Calculated properties

Ga<sub>2</sub>B<sub>2</sub>P<sub>3</sub>Sb in R3m, no. 160 by PET-MAD-S 1.6 (machine-learned potential) (remark: without LO-TO splitting) -> highest optical phonon frequency at Γ 747 cm^-1
Cu2HgGeS2Te2 in Fmm2, +1.6% biaxial strain in the (010) plane by DFT (r2SCAN) -> maximum distance from Cu to its first-shell neighbors 2.598 Å, relative change in the (010) interplanar spacing -1.004 %
sodium tin sulfide (NaSnS<sub>2</sub>) in R-3m, no. 166 by DFT (r2SCAN) -> N(E) within ~0.2 eV of E<sub>F</sub> 0.534 states/eV per atom, Fermi velocity averaged over the Fermi surface 3.426 10⁵ m/s, directionally averaged bare plasma frequency 3.066 eV, in-plane Drude plasma frequency 3.461 eV, intraband plasma energy for polarisation parallel to the c axis 2.059 eV, direction-averaged ρλ 20.52 10⁻¹⁶ Ω m²
CuAl<sub>3</sub>As<sub>2</sub>Se<sub>2</sub> in P-4m2, no. 115 by HLE17 -> calculated E<sub>g</sub>^dir 1.681 eV
BaFe<sub>2</sub>SbAs in I4mm, no. 107, on the lattice of BaMn2SbAs by PBEsol+SOC -> N(E) within ~0.2 eV of E<sub>F</sub> 0.995 states/eV per atom, largest single-site spin moment (m<sub>max</sub>) 0.498 Bohr magnetons, maximum magnitude of the site-projected orbital moment 0.015 Bohr magnetons
ordered Zn<sub>0.25</sub>Cd<sub>0.75</sub>Se in P-43m, no. 215 by DFT-LDA (remark: doubtful: it includes the strain energy of another functional's geometry) -> ZnSe–CdSe mixing energy (F-43m endmembers as reference) 7.959 meV per atom
α-GeTe in R3m, +0.5% uniaxial strain along [1-100] by GLLB-SC -> calculated E<sub>g</sub> 0.82 eV [lab value: unstrained GeTe (R3m): optical gap = 0.5 eV]
AgICl<sub>6</sub> in Fm-3m, no. 225 by rMGGAC -> calculated E<sub>g</sub>^dir 1.656 eV
Zr3PdCu2Al3 in P-62m by MS2 -> N(E) within ~0.2 eV of E<sub>F</sub> 0.485 states/eV per atom
strontium tin sulfide (Sr<sub>6</sub>SnS<sub>8</sub>) in Fm-3m, no. 225 by PET-MAD-S 1.6 (machine-learned potential) -> enthalpy of formation -2.10 eV per atom
ordered YFe<sub>2</sub>Si<sub>1.5</sub>Ge<sub>0.5</sub> in Amm2, no. 38, +2.4% biaxial strain in the (001) plane by DFT (r2SCAN) -> unit cell dimension a 5.746 Å, lattice constant b 5.743 Å, c 9.351 Å, D<sub>calc</sub> 6.007 g/cm³, average nearest-neighbour interatomic distance 2.431 Å, smallest first-neighbour distance of silicon 2.258 Å
ordered InSbS<sub>1.5</sub>Se<sub>1.5</sub> in R3m, no. 160, +1% biaxial strain in the (0001) plane by r2SCAN+D3(BJ) -> lowest Γ-point phonon frequency excluding acoustic modes (imaginary reported as negative) 18.47 cm^-1